Computed values

amorphous In-Ga-Zn oxide (In:Ga:Zn = 1:1:2), O atom (bonded to 2 In, 1 Ga and 1 Zn; 2.79 Å from the defect) at an O vacancy (charge 0; the missing O was bonded to 1 In, 1 Ga and 2 Zn; nearest metals Zn at 1.6 Å, In at 1.9 Å, Zn at 2.3 Å, Ga at 2.5 Å and Zn at 3.2 Å) | r2SCAN (remark: such values missed their lab check; a learned potential made the glass; it may ionize in a larger cell; includes a lasting rearrangement of the glass) | quadrupole coupling C_Q of ¹⁷O: -4.17 MHz | field-gradient asymmetry η: 0.61
one Zr atom replacing one Al atom 2.3 Å under the Al-terminated (001) face of theta-phase CuAl2 | rev-vdW-DF2 (remark: this method missed its lab check on pure metals) | substitution energy (Zr taken from solid Zr, Al returned to solid Al): -0.27 eV | segregation energy (from the like site 4.7 Å deep, negative if this site is favored): 0.24 eV
amorphous In-Ga-Zn oxide (In:Ga:Zn = 3:1:2), O atom (bonded to 4 In; 3.05 Å from the defect) at interstitial H (charge -1; as H on metal; nearest metals In at 1.8 Å, In at 2.1 Å, Zn at 2.6 Å, Ga at 3.1 Å and In at 3.2 Å) | HSE06 on r²SCAN geometries (remark: such values missed their lab check; a learned potential made the glass; usually not the lowest form at this charge) | quadrupole coupling C_Q of ¹⁷O: -1.88 MHz
amorphous SiO2 with an OH coverage of 4.1 nm⁻², etch step (*O)3SiF + H2O(g) → (*O)2SiF(OH) + *OH (H2O breaking the Si-O back bond), 1.45 nm² cell, Si site starting with one 1.58 Å bond to F and 1.60, 1.61 and 1.64 Å bonds to O | ωB97M-V//r²SCAN+rVV10 with a CCSD(T) cluster correction (remark: r2SCAN+rVV10 missed its lab check on barriers; a higher saddle may lie on the way; one patch of a glass that a learned potential made; one site of one small amorphous model; the reference surface relaxed to a lower form; the surface is metastable, as it has a lower form) | activation barrier (from the adsorbed state): 1.48 eV | transition-state energy (relative to the separated reactants): 0.87 eV | reverse barrier: 2.13 eV
wurtzite AlN with Gd on 33.3% of the cation sites, (0001) film at -3% biaxial strain, one quasi-random Al32Gd16N48 cell, single domain | LDA (remark: the same calculation in r2SCAN+rVV10 missed its lab check) | piezoelectric constant d33,f of a clamped film (along its normal): 3.97 pm/V
hydroxylated (-111)-oriented monoclinic HfO2 surface with 2.3 × 10¹⁴ terminal OH, 2.3 × 10¹⁴ bridging OH and 2.3 × 10¹⁴ H2O per cm², band of the wag of OH2 bonded to Hf (mixed with the rock of OH2 bonded to Hf; the higher in wavenumber of 2 such; 3 modes per cell), lateral cell size 1.3 nm² | PBEsol (remark: not checked against measurements; rough, from few k-points) | infrared intensity (per cell, summed over both in-plane directions): 320 km/mol
Ta(CH3)3(NH2)Cl2 adsorbed on N-terminated ε-TaN(10-11) | r²SCAN+rVV10//rev-vdW-DF2 (remark: the same calculation in rev-vdW-DF2 missed its lab check; a bond is so stretched that an adsorbate may be little more than its pieces; a pose with a barely broken bond is lower; some starts fell apart, so it may be short-lived) | formation energy (against Ta(s), CH4(g), HCl(g), NH3(g) and H2(g)): -2.69 eV
the gas-phase reaction [InBr3]2 → 2 InBr3 | r²SCAN-D4//PBE0-D3(BJ) | dissociation enthalpy at 298 K: 110.8 kJ/mol
solid Zn(C8H14NO2)2 (C8H14NO2 has SMILES CCCN=C(C)C=C([O-])OC), molecular crystal, SG P-1, 2 f.u./primitive cell | rev-vdW-DF2 (remark: this method missed its lab check on differences between like compounds; melting and decomposition are ignored; this method overstates metal-organics' vapor pressures, on average over tenfold; this functional's sublimation energies depend on the pseudopotentials) | log10 of the vapor pressure in Pa (25 °C): -5.9 | log10 of the vapor pressure in Pa (125 °C): 0.4 | log10 of the vapor pressure in Pa (175 °C): 2.4 | log10 of the vapor pressure in Pa (225 °C): 4.1 | sublimation temperature at a vapor pressure of 1 Torr: 440 K
amorphous oxide of Ga and Zn in the atomic ratio 1:1, Zn atom (neighbours O at 1.96, 2.00, 2.01 and 2.01 Å; nearest metal Ga at 2.69 Å; 2.57 Å from the defect) at an O vacancy (charge +1; the missing O was bonded to 2 Ga and 1 Zn; nearest metals Ga at 1.7 Å, Ga at 1.9 Å, Zn at 2.6 Å, Zn at 2.8 Å and Ga at 3.3 Å) | HSE06 on r²SCAN geometries (remark: not checked against measurements; a learned potential made the glass; it may ionize in a larger cell; the isotropic part lacks core polarization; this form is never the stable one in HSE06) | isotropic ⁶⁷Zn hyperfine coupling: 40.8 MHz | principal ⁶⁷Zn hyperfine value (smallest in size): 37.0 MHz | principal ⁶⁷Zn hyperfine value (middle in size): 39.0 MHz | principal ⁶⁷Zn hyperfine value (largest in size): 46.6 MHz
near-interface H_i at the GaN(0001)/Al2O3 interface, 1.3 Å into the GaN from interface 1, the Ga face, (0001), of GaN against Al2O3, bonded to 1 N at charge +1, bonded to 1 Ga at charge -1, Fermi level at the VBM of GaN, against H2 molecules | HSE06 (remark: one site in one model; its depth differs with its charge; not checked against measurements) | formation energy (charge -1): 4.23 eV
the gas-phase dissociation SnF2Br2 → SnF2Br + Br | CCSD(T)//ωB97X-D3(BJ) (remark: not checked against measurements) | bond dissociation energy at 0 K: 3.06 eV
gas-phase reaction SiMe2(OMe)2 + H2O → SiMe2(OH)(OMe) + MeOH | r²SCAN-D4//PBE0-D3(BJ) (remark: not checked against measurements; the barrier from the reactants' complex may be much higher) | activation enthalpy at 298 K (one step, from separated reactants): 95.3 kJ/mol
Si(100)(2×1)-H, one H atop each dimer atom, etch step (*Si)2(*SiH)GeH + H(g) → (*Si)(*SiH)GeH2 + *Si• (H• breaking the Ge-Si back bond, from the Ge side; Ge in place of the reacting Si atom), lateral cell area of 1.18 nm² | r²SCAN+rVV10 (remark: this method missed its lab check on barriers; no saddle was found; semilocal DFT tends to lower or remove radicals' barriers) | activation barrier (from the start of the path): 0.00 eV
gas-phase bond cleavage in IrHF⁻ yielding IrF + H⁻ | ωB97M-V//ωB97X-D3(BJ) (remark: not checked against measurements; includes a large, rough spin-orbit shift) | dissociation energy at 0 K: 4.65 eV
gas-phase reaction e + SnCl3(NC4H8) → SnCl3 + NC4H8⁺ + 2e with rearrangement of the cation, ligand: pyrrolidino | PBE0-D3(BJ)//ωB97X-D3(BJ) (remark: not checked against measurements) | thermochemical threshold energy at 0 K: 7.60 eV